{"compound": "trigonal VPt3Te8", "space_group": "P-3m1, trigonal", "system": "Bi dopant on a Pt site (site 2 of 2), substitution level 1/9", "method": "rVV10", "lattice constant a [Å]": 4.092, "lattice constant c [Å]": 22.95, "mean distance from the doped site to its 6 nearest neighbours [Å]": 3.063, "change in volume per atom [%]": 3.208}
{"compound": "rhombohedral As10Te3", "space_group": "R-3m, rhombohedral", "system": "neutral native As interstitial, 52-atom simulation cell, As-rich chemical potentials", "method": "PET-MAD-S 1.6 (machine-learned potential)", "remark": "doubtful: it includes the strain energy of another functional's geometry", "defect formation energy [eV]": 2.32}
{"compound": "rhombohedral CaZnSbH", "space_group": "R-3m, rhombohedral", "system": "(11-20) facet, d_slab = 8.6 Å", "method": "DFT-HSE06", "computed band gap [eV]": 1.89}
{"compound": "tetragonal MgYAu2", "space_group": "P4/mmm, tetragonal", "method": "DFT-r2SCAN", "lattice constant a [Å]": 3.438, "lattice constant c [Å]": 6.900, "density [g/cm³]": 10.33, "mean distance to the nearest neighbour [Å]": 2.943, "mean distance from Au to its 14 nearest neighbours [Å]": 3.180}
{"compound": "orthorhombic CaLa2Cu4Si4", "space_group": "Immm, orthorhombic", "system": "neutral Cu on the Si site (3-fold site), periodic cell with 33 atoms", "method": "DFT-PBEsol", "density of states within about 0.4 eV of the Fermi level [states/eV per atom]": 0.483}
{"compound": "monoclinic Ga2Se2S3", "space_group": "Cm, monoclinic", "method": "HLE17", "computed band gap [eV]": 2.42}
{"compound": "hexagonal Hf3Ti2In3", "space_group": "P6_3/mcm, hexagonal", "system": "(11-20) facet, d_slab = 8.2 Å", "method": "PET-OMat-S (machine-learned potential)", "surface energy [J/m2]": 1.53}
{"compound": "monoclinic InAl3AsSb3", "space_group": "Pm, monoclinic", "system": "neutral Sb-site vacancy (next to 2 Al and 2 In), periodic cell with 32 atoms", "method": "DFT-PBEsol", "remark": "doubtful", "net spin moment of the cell [μB]": 0.143, "largest spin moment on one atom [μB]": 0.015}
{"compound": "tetragonal YFeC", "space_group": "P4_2/mmc, tetragonal", "method": "TM", "density of states within about 0.4 eV of the Fermi level [states/eV per atom]": 0.792, "spin polarisation near the Fermi level [%]": -25.77, "largest spin moment on one atom [μB]": 1.229}
{"compound": "NbAs", "space_group": "I41md", "system": "Cd substituting for As, 1 in 18", "method": "DFT-r2SCAN", "substitution energy [eV]": 3.90}
{"compound": "trigonal Cu2FeAlO4", "space_group": "P-3m1, trigonal", "system": "(10-10) facet, d_slab = 12.2 Å", "method": "DFT-PBEsol", "remark": "doubtful: the run may have ended in a false, metastable or unconverged electronic or spin state", "net moment [μB/atom]": 0.23}
{"compound": "orthorhombic Ca2ZnO3", "space_group": "Immm, orthorhombic", "system": "(001) facet, d_slab = 14.5 Å", "method": "vdW-DF3-opt2", "remark": "doubtful: it includes the strain energy of another functional's geometry", "surface energy [J/m2]": 1.58}
{"compound": "CaMgSn2P4O16", "space_group": "C2/m", "method": "DFT-PBEsol", "remark": "doubtful", "hole mass (harmonic mean over directions) [m_e]": 2.033}
{"compound": "trigonal BaSr2V3O9", "space_group": "P-3m1, trigonal", "method": "r2SCAN+D3(BJ)", "remark": "doubtful: it includes the strain energy of another functional's geometry", "energy of formation [eV/atom]": -3.04}
{"compound": "monoclinic Ti6C5", "space_group": "C2/m, monoclinic", "system": "(110) facet, d_slab = 8.7 Å", "method": "DFT-HSE06", "computed band gap [eV]": 0.00}
{"compound": "HfZr2Ag", "space_group": "P4/mmm", "method": "WC+SOC", "density of states within about 0.2 eV of the Fermi level [states/eV per atom]": 0.777}
{"compound": "WMo2Cr", "space_group": "P4/mmm", "system": "Nb substituting for Mo, 1 in 16", "method": "DFT-r2SCAN", "lattice constant a [Å]": 3.095, "lattice constant c [Å]": 6.178, "mean distance from the doped site to its 14 nearest neighbours [Å]": 2.874, "change in volume per atom [%]": 0.433}
{"compound": "rhombohedral BaMgAuZn", "space_group": "R3m, rhombohedral", "system": "(11-20) facet, d_slab = 7.0 Å", "method": "PET-OMat-S (machine-learned potential)", "surface energy [J/m2]": 0.52}
{"compound": "tetragonal Co5Ga4Al", "space_group": "P4/mmm, tetragonal", "system": "(101) facet, d_slab = 5.6 Å", "method": "DFT-r2SCAN", "density of states within about 0.2 eV of the Fermi level [states/eV per atom]": 0.422, "spin polarisation near the Fermi level [%]": -4.33, "largest spin moment on one atom [μB]": 1.821}
{"compound": "MnFeSi2", "space_group": "P21", "system": "(100) surface, 13.3 Å film", "method": "DFT-PBEsol", "work function [eV]": 4.26}
{"compound": "monoclinic Rb3KGa4H4", "space_group": "Pm, monoclinic", "method": "DFT-r2SCAN", "energy of formation [eV/atom]": -0.23}
{"compound": "triclinic Zr2Pd3Te10", "space_group": "P-1, triclinic", "system": "neutral Te-site vacancy (site 3 of 5), 30-atom simulation cell, with respect to the elemental phases", "method": "r2SCAN+D3(BJ)", "remark": "doubtful: it includes the strain energy of another functional's geometry", "defect formation energy [eV]": 0.29}
{"compound": "CaCu2S2", "space_group": "P-3m1", "system": "(11-20) surface, 7.7 Å film", "method": "DFT-HSE06", "computed smallest direct gap [eV]": 2.240}
{"compound": "YPSe4", "system": "Sb dopant on a P site in a sheet, substitution level 1/6", "method": "HISS+SOC", "ionization energy [eV]": 6.90}
{"compound": "tetragonal TaCoNi2", "space_group": "I-4m2, tetragonal", "system": "(100) facet, d_slab = 3.6 Å", "method": "MS-PBEl", "remark": "doubtful: it includes the strain energy of another functional's geometry", "surface energy [J/m2]": 2.90}
{"compound": "tetragonal Pd4Au5", "space_group": "I4/mmm, tetragonal", "method": "SevenNet-l3i5 (machine-learned potential)", "shear modulus (Hill average) [GPa]": 33.92, "Young's modulus (Hill average) [GPa]": 94.53, "elastic constant C11 [GPa]": 199.9, "elastic constant C12 [GPa]": 108.2, "elastic constant C13 [GPa]": 135.7, "elastic constant C33 [GPa]": 170.1}
{"compound": "monoclinic Cs2In2As2O", "space_group": "C2/m, monoclinic", "method": "HSEsol", "computed band gap [eV]": 1.56}
{"compound": "tetragonal LaCoAs2", "space_group": "I4/mmm, tetragonal", "system": "neutral As-site vacancy (4-fold site), periodic cell with 32 atoms", "method": "DFT-r2SCAN", "spin polarisation near the Fermi level [%]": -22.63, "net spin moment of the cell [μB]": 13.87, "largest spin moment on one atom [μB]": 1.909}
{"compound": "hexagonal CsCaCO3F", "space_group": "P-62m, hexagonal", "system": "B dopant on a C site (site 2 of 2), substitution level 1/6", "method": "DFT-HSE06", "computed widest gap near the Fermi level [eV]": 5.494, "computed gap between filled and empty levels [eV]": 0.725, "net spin moment of the cell [μB]": 1, "largest spin moment on one atom [μB]": 0.277}
{"compound": "monoclinic scandium digermanide", "space_group": "C2/c, monoclinic", "system": "Zr dopant on a Sc site, substitution level 1/10", "method": "r2SCAN+SOC", "density of states within about 0.4 eV of the Fermi level [states/eV per atom]": 0.360}
{"compound": "monoclinic Ga2PSb", "space_group": "Cm, monoclinic", "system": "(010) facet, d_slab = 10.2 Å", "method": "r2SCAN+D3(BJ)", "surface energy [J/m2]": 0.77}
{"compound": "tetragonal Fe3Pt2Ni", "space_group": "P4/mmm, tetragonal", "method": "PET-OMat-S (machine-learned potential)", "volume [Å³/atom]": 12.8}